## bixbyite indium sesquioxide, Ga substitutional on In (Ga_In), at the In site with 6 O neighbors (average distance 2.18 Å), spin moment 1 μB in the +1 charge state and 0 μB in the 0 charge state
HISS + one-dimensional multiphonon theory with HSE06 coupling results
remark: the host also self-traps holes; from an extrapolated curve; such values missed their lab check badly, and real capture can be far faster
direct MPE hole capture cross section at room temperature (initial charge 0): 9.1e-16 cm²

## monoclinic hafnium dioxide, P substitutional on Hf (P_Hf), net spin moment: 0 μB for charge +1, 1 μB for charge 0, metastable defect configuration for charge +1
HSE06 + one-dimensional multiphonon theory results
remark: one charge is never the lowest (negative U); the carrier changes its orbital on the way; one vibration describes it poorly; from an extrapolated curve; other routes probably dominate; such values missed their lab check badly, and real capture can be far faster
direct NMP electron capture cross section, 300 K, charge state +1: 3.1e-16 cm²
direct NMP electron capture cross section, 150 K, charge state +1: 5.7e-17 cm²
direct NMP electron capture cross section, 450 K, charge state +1: 1e-15 cm²
electron capture coefficient C_n at room temperature by direct multiphonon capture, initial charge state +1: 2.9e-09 cm³/s
apparent activation energy for thermally activated electron capture, from σ_n(T) near 300 K, capture at charge +1: 0.08 eV

## wurtzite gallium(III) nitride [P63mc], complex of the N vacancy and a H interstitial defect (V_N–H_i), net magnetization 1 μB (q = +1), 0 μB (q = 0)
DD-r2SCAN + one-dimensional multiphonon theory with HSE06 coupling results
remark: one charge is never the lowest (negative U); from an extrapolated curve; near or past the s-wave limit, so it only shows fast capture; such values missed their lab check badly, and real capture can be far faster
direct NMP electron capture cross section, 300 K, charge state +1: 5.2e-13 cm²

## 4H-silicon carbide, interstitial C (C_i), net spin moment: 2 μB for charge 0, 1 μB for charge -1, metastable defect configuration for charge 0
HSE06 + one-dimensional multiphonon theory results
remark: from an extrapolated curve; other routes probably dominate; such values missed their lab check badly, and real capture can be far faster
direct MPE hole capture cross section at room temperature (initial charge -1): 6.8e-21 cm²
direct MPE hole capture cross section at 150 K (initial charge -1): 7.4e-21 cm²
direct MPE hole capture cross section at 450 K (initial charge -1): 1.1e-20 cm²
nonradiative hole capture coefficient at room temperature, direct multiphonon emission, for a centre initially in charge state -1: 6.2e-14 cm³/s
apparent activation energy E_σ for hole capture at charge -1, from the cross-section near 300 K: 0.02 eV